{"formula": "hexagonal CsVCl3", "sg": "P63/mmc", "xc": "PBE0", "remark": "not the ground state", "computed E_gap [eV]": 4.03}
{"formula": "Mg2 Pb1 Sb4 Si1", "sg": "No. 82", "case": "-1.6% biaxial strain in the (001) plane", "xc": "PET-MAD-S 1.6+D3(BJ) (machine-learned potential)", "average volume per atom [Å^3/atom]": 32.2}
{"formula": "Al1 Mo1 Nb1 W1", "sg": "No. 99", "xc": "vdW-DF3-opt1", "average volume per atom [Å^3/atom]": 16.0}
{"formula": "Ba2 O6 Sr1 W1", "sg": "No. 12", "xc": "r2SCAN", "lowest optical phonon frequency at Γ (imaginary shown as negative) [1/cm]": 60.05, "mean electronic dielectric constant ε_∞": 4.103, "long-wavelength refractive index n_∞ averaged over polarisation directions": 2.026}
{"formula": "Ni1 O3 Si1", "sg": "No. 148", "xc": "HSEsol", "computed E_gap [eV]": 4.93}
{"formula": "Co4 Ni1 Ta1", "sg": "No. 216", "xc": "optB86b-vdW", "density of states within about 0.2 eV of the Fermi energy [states/eV per atom]": 1.771, "spin polarization around the Fermi energy [%]": -65.83, "maximum site-projected spin moment [μ_B]": 0.938}
{"formula": "NaCl-type RbI", "experiment": "bulk modulus 10.6 GPa (rocksalt, 293 K)", "xc": "PBEsol", "bulk elastic modulus [GPa]": 11}
{"formula": "Au1 In1 Sb1", "sg": "No. 156", "xc": "WC", "remark": "doubtful: it includes the strain energy of another functional's geometry", "E_form [eV/atom]": -0.07}
{"formula": "Al1 Si1 Sr1", "sg": "No. 63", "case": "on the lattice of CaAlSi", "experiment": "unstrained Al1 Si1 Sr1 (phase not stated): band gap 0 eV (a metal, no gap)", "xc": "optB86b-vdW", "computed E_gap [eV]": 0.00}
{"formula": "F2 Fe1 O2 Sr2", "sg": "No. 139", "case": "-3.6% uniaxial strain along [110]", "xc": "PBEsol", "remark": "doubtful", "strain-induced change in total energy [meV atom⁻¹]": 7.747, "axial stress under uniaxial loading (tensile positive) [GPa]": -5.155}
{"formula": "Ag1 Al4", "sg": "No. 166", "case": "on the lattice of CoAl4", "xc": "PBEsol", "density of states within about 0.2 eV of the Fermi energy [states/eV per atom]": 0.321}
{"formula": "wurtzite BeTe", "sg": "No. 186", "xc": "PBEsol", "ΔE relative to the ZB phase [meV atom⁻¹]": 4.91}